First-principles data

compound, system, theory, remark, thermodynamic transition level ε(0/-1) relative to the 4H-SiC valence band maximum [eV], 0/-1 transition level below the CBM of 4H-SiC [eV], (0/-1) charge transition level above the VBM of amorphous SiO2 [eV], "E_C − E_t (0/-1, a-SiO2) [eV]", thermodynamic transition level ε(-1/-2) relative to the 4H-SiC valence band maximum [eV], -1/-2 transition level below the CBM of 4H-SiC [eV]
C vacancy near the SiO2/4H-SiC(11-20) interface, "distance to interface 1: 6.9 Å, within 4H-SiC, site coordination: 4 Si", HSE, one site in one model; a metastable level; this method missed its lab check, 2.82, 0.32, 5.20, 2.28, 2.68, 0.46